DFT results

| compound | symmetry | system | functional | total spin-up minus spin-down population of the Hg atoms [electrons] | total spin-up minus spin-down population of the O atoms [electrons] | total spin-up minus spin-down population of the Sn atoms [electrons] |
|---|---|---|---|---|---|---|
| rutile SnO2 | P42/mnm | Hg on Sn's site, charge -1, spin 1/2, about C2h symmetry | DD-PBE0 on HSE06 geometries | 0.28 | 0.71 | 0.00 |